Crystal  Symmetry  System  Theory  Remark  Result
reactant complex of the gas-phase protolysis Hf(N(CH3)2)4 + (CH3)2NNH2 → Hf(CH3N(CH3)NH)(N(CH3)2)3 + HN(CH3)2  -  spin singlet  PW6B95-D3(BJ)//ωB97X-D3(BJ)  not checked against measurements  H_rel (298 K, separated reactants as zero) -53.8 kJ/mol
4H-silicon carbide  P6_3mc, hexagonal  Sc-on-Si substitution, 4H polytype, charge 0, spin 1/2, on the quasi-cubic site of Si, about Cs symmetry, nucleus: Si with 4 C at 1.86 to 1.89 Å, 4.5 Å from the atom with the most spin, mean of 2 alike  PBEsol on HSE06 geometries  -  ∫(ρ↑ − ρ↓) dV over the atom's Voronoi cell 0.009 electrons
NbB2 (niobium diboride)  P6/mmm, hexagonal  Li hopping between interstitial positions  DFT-r2SCAN  -  magnetic moment of the lithium atom in the minimum-energy configuration 0 μ_B; ΔV_rel (ground state) 14.4 Å³; shortest Li–B interatomic distance in the most stable configuration 1.95 Å
magnesium zinc oxide (MgZnO2)  Pmc2_1, orthorhombic  Mn-on-Zn substitution, chemically ordered alloy  r2SCAN with HSE06 band edges  less sure for a partly filled d or f shell; the host's gap may be too narrow; this method missed its lab check  ε(2+/+) − Ev 0.89 eV; Ec − ε(2+/+) 2.98 eV; ε(+/0) − Ev 1.85 eV; Ec − ε(+/0) 2.02 eV
iPrOH adsorbed on bare Si0.5Ge0.5(100), with buckled dimers (p(2×2))  -  coverage 0.82 per nm², intact  r2SCAN+rVV10  one random arrangement of the alloy  total Bader charge summed over the adsorbate atoms, net of nuclear charge -0.08 e; VL shift upon adsorption -0.77 eV
A-lanthanum oxide  -  Al-on-La substitution neighboring an Al-on-La substitution, charge 0, Ci but nearly C2h symmetry, local vibrational mode: the highest of 7  DFT-r2SCAN  -  E_kin(atom)/E_kin(mode) for the other of the two Al atoms in the defect 0.25; fractional contribution of one of the defect's two aluminum atoms to the kinetic energy of the mode 0.22; kinetic energy distribution (KED) fraction for the most strongly contributing of 4 O atoms located 1.77 Å from the defect Al 0.17; kinetic energy distribution (KED) fraction for the 2nd most contributing of 4 O atoms located 1.77 Å from the defect Al 0.14; proportion of the vibrational mode's kinetic energy carried by an O neighbour 1.77 Å away from the Al of the defect (3rd greatest share of 4 such neighbours) 0.09; mode kinetic energy fraction on the 4th largest contributor of the 4 O neighbours 1.77 Å from the defect's Al 0.09
gas-phase InH2(CH3) + AlH3 ligand-exchange product complex before dissociation into InH3 and AlH2(CH3)  -  spin singlet  ωB97X-D3(BJ)  -  ΔS(298 K, 1 bar) relative to separated reactants -149.7 J/(mol K); length of the additional In-Al bond between the two reactants 2.74 Å; Mayer bond order of the extra indium–aluminum bond connecting the two reactant fragments 0.31; length of the additional In-H bond between the two reactants 1.92 Å; Mayer bond order of the extra indium–hydrogen bond connecting the two reactant fragments 0.40; length of the additional H-Al bond between the two reactants 1.75 Å
pristine monoclinic HfO2(001)  -  N atom (bonded to 2 C and Hf, and to Hf of the surface; N-C 1.47 Å, N-Hf 2.29 Å, N-surface Hf 2.22 Å) of intact adsorbed HfCp(NMe2)3, surface coverage 0.95 nm⁻²  r2SCAN+rVV10  the surface is metastable, as it has a lower form; partly dissociated, with a bond stretched by over 18%; a bond of the surface opens  z − z(top heavy atom of the adsorbate-free surface) 1.6 Å